We ran HSE06 on r2SCAN+rVV10 geometries on rock salt Zn0.67Mg0.33O with Ge on 2.08% of the cation sites and compensating vacancies on 2.08% of the cation sites (stress-free, one quasi-random Zn30Mg16GeO48 cell) (remark: the same calculation in r2SCAN+rVV10 missed its lab check) and found that its energy referenced to the wurtzite polymorph is 80.4 meV per formula unit.

We ran r2SCAN on Si2 Zr1 in Cmcm (relaxed using the r2SCAN functional, c the shortest axis and b the longest) and found that its ⟨v_F⟩ is 6.85 ×10⁵ m/s.

We ran LDA on rescaled PBEsol geometries on the step along [01-1] (that of faces tilted towards (111)) on the (211) surface of Mo in Im-3m (unreconstructed, one layer high, from the vicinal (533) surface with terraces 14.4 Å wide) (remark: the same calculation in r2SCAN+rVV10 missed its lab check; not converged with the slab's thickness or the k-mesh; depends on the convention for the terraces' area, here their perpendicular projection) and found that its step formation energy E_step per unit cell along the step is 347 meV and its step formation energy β per unit length is 78.9 meV/Å.

We ran transition-state theory on r2SCAN+rVV10 on the reaction HfCp(NMe2)3 → C11H22HfN3* + H* (by C-H scission; HfCp(NMe2)3 = (cyclopentadienyl)tris(dimethylamido)hafnium) at a full inhibitor layer of hexafluoroacetylacetone (enol) (bound by Hhfac → C5HO2F6* + ½ H2; 2.0 per nm²) on bare W(110) surface (1.48 nm² periodic slab, gas held at 10 Pa) (remark: not checked against measurements; a product has no bond to the surface, and might desorb; assumes that the H is carried off; with estimated vibrations) and found that its common logarithm of the net per-site reaction rate in s⁻¹ at 150 °C, competition from other reactions ignored is 1.0, its common logarithm of the net per-site reaction rate in s⁻¹ at 250 °C, competition from other reactions ignored is -0.5 and its common logarithm of the net per-site reaction rate in s⁻¹ at 350 °C, competition from other reactions ignored is -1.6.

When wurtzite Al0.67Sc0.33N with substitutional Mg on 6.25% of cations, charge-compensated by N vacancies on 2.08% of the N sublattice (unstressed, one Al29Sc16Mg3N47 SQS, uniform polarity inversion across the flat-layer hexagonal state) is calculated with r2SCAN, the P_s along c (ΔP/2) is 104.3 μC/cm2.

When a freestanding (110) thin film (t = 3.04 nm) of Al1 Ni1 in Pm-3m (number of atomic layers: 15, T: 300 K, transport axis: [001]) is calculated with PBEsol on rescaled r2SCAN geometries (remark: not checked against measurements), the ballistic-limit G/W is 37.5 G₀/nm, the specific ballistic conductance G_b/A is 0.957 ×10¹⁵ S/m², the ballistic conductance per unit area relative to bulk is 0.962 and the bulk-normalized conductivity (CRTA, same τ as bulk) is 0.850.

When the reaction chd* → cyclo[CH2CHCHCHCHCH]* + H* on Ru/Si-terminated CsCl-type RuSi(110) (chd: 1,3-cyclohexadiene) is calculated with rev-vdW-DF2 (remark: not checked against measurements), the ΔE_rxn (species adsorbed separately) is 0.16 eV.

When A15 Nb3Al in Pm-3n is calculated with r2SCAN (remark: not checked against measurements; the lattice has imaginary phonons at 295 K in one or more functionals), the Al s-orbital share of the PDOS at E_F is 1 %, the Al p-state weight in the summed PDOS at E_F is 8 %, the Al-d fraction of the projected DOS at the Fermi energy is 1 %, the Nb s-orbital share of the PDOS at E_F is 5 %, the Nb p-state weight in the summed PDOS at E_F is 4 % and the Nb-d fraction of the projected DOS at the Fermi energy is 82 %.

We ran ωB97M-V//ωB97X-D3(BJ) on the gas-phase dissociation SiH2(SMe2)⁺ → SiH(SMe2)⁺ + H (remark: not checked against measurements) and found that its reaction energy for dissociation at 0 K is 2.40 eV.

When Ti_5/O-TiN(111) (full O layer on the next N sites) (no reaction with the surface) is calculated with r2SCAN+rVV10 (remark: this method missed its lab check; rests on an intact structure that is metastable against reacting with the surface; its magnetic state differs between methods; an idealized termination), the energy of the heaped or upright form less the flat-lying form is 0.61 eV.

When Cp(ads) → cyclo[CCHCHCHCH](ads) + H(ads) on the Ru(10-15) surface is calculated with r2SCAN+rVV10//rev-vdW-DF2 (remark: not checked against measurements), the ΔE_rxn (species adsorbed separately) is -0.48 eV.

When an O atom (bonded to 1 In and 3 Zn; 3.08 Å from the defect) at interstitial H (charge -1; as H on metal; nearest metals Ga at 1.6 Å, Zn at 3.0 Å, In at 3.0 Å, Zn at 3.1 Å and Ga at 3.2 Å) in a-InGaZnO4 (cooling rate 270 K/ps) is calculated with HSE06 on r2SCAN geometries (remark: such values missed their lab check; a learned potential made the glass; usually not the lowest form at this charge; includes a lasting rearrangement of the glass), the ¹⁷O C_Q is 2.04 MHz.

When hydrogen in an interstitial position next to hydrogen in an interstitial position (H_i–H_i) in monoclinic HfO2 (charge -1, spin 1/2, about Ci symmetry, nucleus: Hf with 2 H at 2.05 to 2.49 Å and 7 O at 2.07 to 2.28 Å, 2.05 Å from the atom with the most spin, mean of 2 alike) is calculated with HSE06 (remark: hardly checked against measurements for such a metal; this charge is never the stable one; the orbital term is left out, and may be large; the isotropic part lacks core polarization), the Hf-177 isotropic HFCC is 65.0 MHz and the axial hyperfine constant b of hafnium-177 with A∥ = a + 2b is 8.86 MHz.

We ran r2SCAN on the 13 O atoms (those within 4 Å of the defect) at an O vacancy holding one H (charge -1; as H on metal; the missing O was bonded to 2 In and 2 Zn; nearest metals Zn at 1.9 Å, Zn at 2.0 Å, In at 2.2 Å, In at 2.4 Å and Zn at 3.3 Å) in amorphous In-Zn-O with In:Zn = 1:2 (remark: not checked against measurements; a learned potential made the glass; it may ionize in a larger cell; metals trap two of the electrons, and in HSE06 such forms are almost never as stable as charge +1; without the cell's charged background, about 0.2 eV higher per unit of positive charge) and found that its average initial-state O 1s core-level binding energy shift relative to the same atoms in the defect-free structure is 0.07 eV.

We ran r2SCAN on a Zn atom (bonded to 4 O; 3.95 Å from the defect) at an O vacancy holding one H (charge +1; as H on metal; the missing O was bonded to 4 Zn; nearest metals Zn at 1.7 Å, Zn at 2.0 Å, Zn at 2.4 Å, Zn at 2.6 Å and Zn at 3.4 Å) in amorphous In-Zn-O with In:Zn = 1:3 (remark: such values missed their lab check; a learned potential made the glass; includes a lasting rearrangement of the glass) and found that its ⁶⁷Zn C_Q is -23.6 MHz and its EFG tensor asymmetry is 0.08.

When the reaction O-H* + Ru(EtCp)(dmpd) → O-Ru(dmpd)* + EtCpH (Ru(EtCp)(dmpd) = (2,4-dimethylpentadienyl)(ethylcyclopentadienyl)ruthenium) on a-TiO2 slab with 4.1 surface OH per nm² (1.46 nm² periodic slab, gas held at 10 Pa) is calculated with transition-state theory on HSE06-D3(BJ)//r2SCAN+rVV10 (remark: r2SCAN+rVV10 missed its lab check on sticking probabilities; one patch of a glass that a learned potential made; with estimated vibrations), the log10 of the first-order rate constant for reaction of the adsorbed species, in s⁻¹, at 250 °C is -6.1.

When lithium on a lattice site (LiC) in diamond (C) (1 × 10²⁰ defects per cm³ in the +1 charge state, 2 unpaired spins each, lithium displaced from the lattice site on relaxation, excluding scattering by free carriers) is calculated with PBEsol (partly with r2SCAN force constants) + T-matrix and Boltzmann transport (remark: the same calculation in r2SCAN missed its lab check on dopants that give free carriers; leaves out scattering by the defect's spin or reorientation; from a small supercell, whose images affect the defect strongly; rough, as a distortion around the defect is nearly unstable), the relative decrease in lattice thermal conductivity κ_L at room temperature is 73 % and the defect-induced thermal resistivity at room temperature is 1.2 m K/kW.

We ran optB88-vdW//r2SCAN+rVV10 on the reaction O-H* + Ru(tmm)(CO)3 → O-Ru(CO)3(tmm·H)* (Ru(tmm)(CO)3 = tricarbonyl(trimethylenemethane)ruthenium) at a full inhibitor layer of (tert-butyl)(dimethylamino)dimethylsilane (bound by SiMe2(tBu)(NMe2) + H* → SiC6H15* + C2H7N; 2.1 per nm²) on amorphous SiO2 with 4.1 OH per nm² (1.45 nm² cell) (remark: not checked against measurements; from a constrained structure, not a true saddle; one patch of a glass that a learned potential made; the slab has a lower form) and found that its apparent activation energy relative to the separated reactants is 0.85 eV, its energy barrier with respect to the adsorbed state is 1.75 eV and its ΔE_TS = E_TS(with inhibitor) − E_TS(without inhibitor), best site on each surface is 0.95 eV.

When Hf0.5Zr0.5O2 with the monoclinic P21/c structure, Cd acceptors on 3.12% of the cation sublattice, O-site vacancies (1.56%) providing charge compensation (zero pressure, one Zr16Hf15CdO63 SQS) is calculated with r2SCAN (remark: not checked against measurements), the total energy difference with respect to the polar Pca2_1 polymorph is -52.7 meV per formula unit.

We ran r2SCAN on r2SCAN+rVV10 geometries on a surface Ni atom (bonded to 4 Si, and to Cl and Zr of the adsorbate; level with the adsorbate-free surface's top heavy atom; one of 2 alike) beside intact adsorbed ZrCl4 on bare NiSi(010), in the setting Pnma, whose b is the shortest axis (coverage 0.89 per nm²) (remark: the thin slab distorts; the surface is metastable, as it has a lower form; a bond of the surface opens) and found that its ground-state QTAIM charge of Ni is -0.17 e, its Ni Bader charge (core-hole state, incl. hole charge) is 0.14 e and its initial-state ΔBE(Ni 2p3/2) range across like atoms (max − min) is 0.13 eV.

We ran r2SCAN on an O atom (neighbours Zn at 1.91 Å (which has 4 O), Ga at 2.00 Å (5 O), Zn at 2.06 Å (5 O), In at 2.18 Å (5 O); 2.69 Å from the defect) at interstitial H (charge -1; as H on metal; nearest metals In at 1.9 Å, In at 1.9 Å, Zn at 3.0 Å, Ga at 3.3 Å and In at 3.4 Å) in amorphous oxide with a metal composition of In:Ga:Zn = 2:2:1 (remark: not checked against measurements; a learned potential made the glass; usually not the lowest form at this charge; without the cell's charged background, about 0.2 eV higher per unit of positive charge; with the core hole its sign may differ) and found that its initial-state contribution to the O 1s binding energy shift from the average over O atoms in the defect-free film is -0.20 eV and its initial-state contribution to the O 1s binding energy shift, referenced to the same atom with no defect present is -0.30 eV.

When the reaction N-H* + Mo(MeCp)(CO)2(NO) → N-Mo(CO)2(NO)* + MeCpH (Mo(MeCp)(CO)2(NO) = dicarbonyl(methylcyclopentadienyl)(nitrosyl)molybdenum) at a full inhibitor layer of acetic acid (bound by AcOH + NH2* → C2H3O2* + NH3; 4.3 per nm²), less one molecule per cell, on amorphous Si3N4 film surface with NH2 and NH site densities of 4.3 and 4.3 nm⁻², respectively (in-plane cell area 1.16 nm²) is calculated with HSE06-D3(BJ)//r2SCAN+rVV10 (remark: not checked against measurements; its edge-sharing tetrahedra may be unusually reactive; one patch of a glass that a learned potential made; the slab has a lower form), the apparent activation energy relative to the separated reactants is 1.66 eV, the energy barrier with respect to the adsorbed state is 2.55 eV, the ΔE_TS = E_TS(with inhibitor) − E_TS(without inhibitor), best site on each surface is 1.18 eV, the ΔE_rxn (separated reactants → adsorbed products) is 1.13 eV and the overall energy change of reaction from isolated reactants to isolated products is 0.96 eV.

When Al randomly substituted for Cu in Al1 Cu1 in C2/m (concentration 12% on the copper sublattice, 6.0 per 100 sites overall) is calculated with PBEsol, the typical d_NN(Cu–Cu) is 2.57 Å, the typical separation of Cu from its nearest Al neighbour is 2.45 Å and the typical d_NN(Al–Al) is 2.72 Å.

We ran LAK on r2SCAN geometries on a Ga atom (neighbours O at 1.79, 1.86, 1.91 and 1.93 Å; nearest metal Zn at 2.88 Å; 3.27 Å from the defect) at interstitial H (charge 0; as H on metal; nearest metals Zn at 1.7 Å, Zn at 2.0 Å, In at 3.1 Å, Ga at 3.1 Å and Zn at 3.3 Å) in amorphous oxide with a metal composition of In:Ga:Zn = 2:1:2 (remark: a learned potential made the glass; the structure isn't a minimum in HSE06; this form is never the stable one in HSE06) and found that its s-like net spin within the atom's PAW radius is -0.002 electrons, its α minus β p-electron population in the atom's PAW sphere is -0.002 electrons and its spin-up minus spin-down d occupation in the atom's PAW sphere is 0.001 electrons.

We ran r2SCAN on an O atom (neighbours Zn at 1.99 Å (which has 4 O), In at 2.06 Å (4 O), In at 2.18 Å (6 O), In at 2.18 Å (6 O); 3.22 Å from the defect) at an O vacancy (charge +1; the missing O was bonded to 3 In and 1 Zn; nearest metals Zn at 2.0 Å, In at 2.1 Å, In at 2.6 Å, In at 3.1 Å and Zn at 3.6 Å) in amorphous In-Ga-Zn oxide (In:Ga:Zn = 4:2:3) (remark: not checked against measurements; a learned potential made the glass; it may ionize in a larger cell; this form is never the stable one in HSE06) and found that its isotropic ¹⁷O hyperfine constant a_iso is -37.3 MHz, its ¹⁷O hyperfine tensor eigenvalue closest to zero is -30.3 MHz, its ¹⁷O hyperfine coupling A_yy (intermediate-magnitude principal value) is -30.6 MHz and its ¹⁷O hyperfine coupling A_zz (largest-magnitude principal value) is -50.8 MHz.

When an O atom (bonded to 3 In at 2.12 to 2.20 Å) in amorphous oxide with a metal composition of In:Ga:Zn = 10:1:1 (sample 1, generated by quenching, no defect introduced) is calculated with HSE06 on r2SCAN geometries (remark: such values missed their lab check; a learned potential made the glass), the ¹⁷O C_Q is -4.78 MHz.

We ran r2SCAN on titanium diffusing interstitially in β-Ga2O3 (path: the lowest for long-range travel along one line, charge +4) (remark: a rival form or path lies close; not checked against measurements) and found that its activation volume for migration (positive when the barrier increases with pressure) is 2.3 Å^3, its biaxial strain sensitivity of the activation energy for migration, (001) plane, tension positive is -220 meV/% and its dE_m/dε (uniaxial stress ∥ [100], tensile ε > 0) is 54 meV/%.

When vapor-phase Ti(NH2)4 splitting into neutral Ti(NH2)3 and NH2 fragments is calculated with PBE0-D3(BJ)//ωB97X-D3(BJ) (remark: not checked against measurements), the bond dissociation energy D_0 is 3.52 eV.

When N on O's site next to N on O's site in α-Al2O3 in R-3c (charge 0, atom: Al with 4 O at 1.80 to 2.19 Å and 2 N at 1.82 to 1.95 Å, 1.8 Å from the defect) is calculated with r2SCAN, the Al Bader charge q (ground state) is 2.48 e and the change in Al Bader charge relative to the perfect crystal is -0.03 e.

We ran harmonic transition-state theory on optB88-vdW//rev-vdW-DF2 on the dissociation of adsorbed SiH into adsorbed H and Si on Ir(111) (remark: the same calculation in rev-vdW-DF2 missed its lab check on barriers; the saddle is mainly another motion than the bond's breaking) and found that its log₁₀ of the forward rate constant k_f (s⁻¹) at 200 °C is 5.9, its log₁₀ of the forward rate constant k_f (s⁻¹) at 300 °C is 7.1, its log₁₀ of the forward rate constant k_f (s⁻¹) at 400 °C is 8.0 and its log10 of the reverse rate coefficient in s⁻¹ per surface site at 300 °C, for unit coverages of the reacting species is 7.0.

When the reaction 5 Al(N(CH3)2)3(g) + TiCpCl3(g) → TiAl2(s) + 3 AlCl(g) + 15 CH3NCH2(g) + 5/2 C2H2(g) + 15/2 H2(g) is calculated with RPBE//rev-vdW-DF2 (remark: this method missed its lab check, putting depositions too far uphill), the electronic contribution to the reaction energy is 26.49 eV, the Gibbs reaction energy at 200 °C, all gases at 1 bar each is 7.41 eV, the Gibbs reaction energy at 300 °C, all gases at 1 bar each is 4.06 eV and the Gibbs reaction energy at 400 °C, all gases at 1 bar each is 0.70 eV.

When a freestanding (111)-oriented monoclinic Hf0.5Zr0.5O2 (P21/c) thin film with a thickness of 8 cation layers (Hf/Zr alternating plane by plane, after adsorption of 4 H2O per side per 49 Å² cell) is calculated with r2SCAN+rVV10 (remark: not checked against measurements; sensitive to the arrangement of H), the average bond length of 2-fold cation-coordinated OH at the termination with the higher vacuum level is 2.15 Å, the average partial charge (Bader) on OH attached to 2 cations on the face where the vacuum level is higher is -0.69 e, the average bond length of 1-fold cation-coordinated H2O at the termination with the higher vacuum level is 2.41 Å and the mean q_Bader of H2O bound to 1 cation (face with higher E_vac) is 0.01 e.